Simulation summary

Formula  Space group  Method  Remark  Energy of mixing from Bi3SbS2Te4 and Bi3SbS2Se4 in the Cm structure [meV/atom]
monoclinic Bi₃SbS₂TeSe₃  Cm  PET-OMAD-S (machine-learned potential)  doubtful: it includes the strain energy of another functional's geometry  -9.441